Calculated properties

At the r²SCAN with HSE06 band edges level, a substitutional selenium impurity at the antimony site in half-Heusler RuSbV (at the chemical potential limit most favorable to the defect) (remark: further charges may be stable) shows a ΔH_f (E_F = E_VBM + E_g/2) of 1.44 eV.

At the r²SCAN with HSE06 band edges level, a substitutional zirconium impurity at the yttrium site in Mo4O15Y2 (space group P2_1/c, No. 14) (remark: further charges may be stable) shows a ZPL position for hole capture by a center of charge 0 of 3.61 eV, a reorganisation energy λ for hole capture by a centre of charge 0 of 0.99 eV, an average vibrational quantum for hole capture by a center of charge 0 of 84 meV, a lower limit on the Huang–Rhys factor for hole capture by a center of charge 0 of 11.7, a classical barrier ΔE_b for non-radiative hole capture in the 0 charge state of 1.73 eV and a free-to-bound emission peak (radiative hole capture, initial q = 0) of 2.62 eV.